Calculated properties

We ran HSE06 on NiAs-type MgTe (space group P63/mmc) (-1% uniaxial strain along [11-20]) and found that its electron effective mass is 0.27 mₑ.
When fcc Ar (space group Fm-3m, no. 225) (+0.8% biaxial strain in the (111) plane) is calculated with SCAN+rVV10, the electron effective mass is 0.54 mₑ. Experimentally, unstrained Ar (solid, Fm-3m) has an electron mass of 0.5 m_e (from Wannier series of Xe impurity, impurity exciton spectra).
When triclinic C<sub>8</sub>H<sub>10</sub>N<sub>2</sub>O<sub>6</sub> (space group P1, no. 1) (at 1.5 GPa) is calculated with r2SCAN+D3(BJ), the electron effective mass is 3.91 mₑ.
We ran LDA on CF<sub>4</sub> phase II (at 0.5 GPa) and found that its electron effective mass is 1.45 mₑ.
When cubic Kr (space group Fm-3m, no. 225) is calculated with PBEsol+D3, the electron effective mass is 0.45 mₑ. Experimentally, Kr (solid, Fm-3m) has an electron mass of 0.5 m_e (from Wannier series of methyl iodide impurity, impurity absorption spectra).
We ran r2SCAN on monoclinic RbAlP (space group C2/m, no. 12) and found that its electron effective mass is 0.48 mₑ.
When SrYF5 (space group P4/mmm) is calculated with WC, the electron effective mass is 0.84 mₑ.
We ran vdW-DF on triclinic YGaI<sub>2</sub>Cl<sub>2</sub> (space group P-1, no. 2) (-1% biaxial strain in the (001) plane) (remark: doubtful) and found that its electron effective mass is 1.39 mₑ.